[r2SCAN+D3(BJ)] trigonal selenium, arsenic on a lattice site (AsSe), 1 of 27 replaced: lattice parameter a = 4.268 angstrom, cell length c = 5.051 angstrom, average distance from the impurity site to the 2 nearest atoms = 2.464 angstrom, change in average atomic volume = -1.974 %
[PBE] PtNi3Ge2Si2 [P4mm, tetragonal], aluminum atom occupying a silicon lattice site (AlSi) (10-fold site), -1% equibiaxial strain parallel to (001), Al doping level 12.5%: lattice parameter a = 3.276 angstrom, cell length c = 9.901 angstrom, average distance from the impurity site to the 10 nearest atoms = 2.631 angstrom, change in average atomic volume = 0.321 %
[LDA] Mg5Al3 [C2, monoclinic], cadmium atom occupying a magnesium lattice site (CdMg) (site 3 of 3), dopant: Cd, 20%: lattice parameter a = 6.058 angstrom, lattice constant b = 8.564 angstrom, cell length c = 6.560 angstrom, average distance from the impurity site to the 12 nearest atoms = 3.003 angstrom, change in average atomic volume = -1.137 %
[r2SCAN] ordered GaAs0.5Sb0.5 [P3m1, trigonal]: lattice parameter a = 4.164 angstrom, cell length c = 6.877 angstrom
[PBEsol] GaBAs2 [R3m, rhombohedral], cadmium atom occupying a gallium lattice site (CdGa), 1 of 7 replaced: lattice parameter a = 3.670 angstrom, cell length c = 18.79 angstrom
[PBEsol] InGa2Al2N5 [Cm]: lattice parameter a = 16.75 angstrom, lattice constant b = 3.204 angstrom, cell length c = 4.531 angstrom, lattice parameter β (conventional cell) = 105.7 deg
[PBEsol] L11 NiCu [R-3m]: lattice parameter a = 2.470 angstrom, cell length c = 12.20 angstrom, crystal density = 9.448 g/cm^3, average nearest-neighbor distance = 2.470 angstrom, minimum interatomic distance = 2.470 angstrom
[PBEsol] Zr3Mn2Ga6 [Pmmn, orthorhombic], germanium atom occupying a gallium lattice site (GeGa) (9-fold site), dopant: Ge, 4.17%: lattice parameter a = 5.332 angstrom, lattice constant b = 8.655 angstrom, cell length c = 7.621 angstrom, average distance from the impurity site to the 9 nearest atoms = 2.720 angstrom, change in average atomic volume = -0.072 %
[r2SCAN] In3P2Sb [P3m1, trigonal], selenium atom occupying an antimony lattice site (SeSb), 1 of 4 replaced: lattice parameter a = 4.323 angstrom, cell length c = 10.60 angstrom, average distance from the impurity site to the 4 nearest atoms = 2.758 angstrom, change in average atomic volume = -0.533 %
[PBEsol] AgCu7O4 [P2/m, monoclinic]: lattice parameter a = 4.297 angstrom, lattice constant b = 5.723 angstrom, cell length c = 6.490 angstrom
[PBEsol] MgZnO2, (110) film, about 8 Å thick ({100} on the underlying cubic axes): lattice parameter a = 4.237 angstrom, lattice constant b = 4.245 angstrom, average nearest-neighbor distance = 2.110 angstrom, thickness excluding van der Waals radii = 6.491 angstrom
[r2SCAN] WGeSi [Cm]: lattice parameter a = 8.627 angstrom, lattice constant b = 3.268 angstrom, cell length c = 12.66 angstrom
[PBE+D3(BJ)] AuAsP2Se7 [C2, monoclinic]: lattice parameter a = 8.259 angstrom, lattice constant b = 11.65 angstrom, cell length c = 6.293 angstrom, crystal density = 5.089 g/cm^3, average nearest-neighbor distance = 2.256 angstrom, lattice parameter β (conventional cell) = 107.1 deg
[PBEsol] ordered Sn0.1Si0.4Ge0.5 [Cm, monoclinic], aluminum atom occupying a silicon lattice site (AlSi) (site 4 of 4), 1 of 12 replaced: lattice parameter a = 6.930 angstrom, lattice constant b = 4.001 angstrom, cell length c = 16.66 angstrom, average distance from the impurity site to the 4 nearest atoms = 2.473 angstrom, change in average atomic volume = 0.593 %
[LDA] ordered Mg0.25Cd0.25Zn0.5O [Pm, monoclinic], gallium atom occupying a cadmium lattice site (GaCd) (site 1 of 2), 1 of 4 replaced: lattice parameter a = 5.257 angstrom, lattice constant b = 3.276 angstrom, cell length c = 11.37 angstrom, average distance from the impurity site to the 4 nearest atoms = 1.870 angstrom, change in average atomic volume = -1.592 %
[PBE] rock-salt tin arsenide [Fm-3m, cubic]: lattice parameter a = 5.808 angstrom [experimental value: a = 5.7 Å (rock salt)]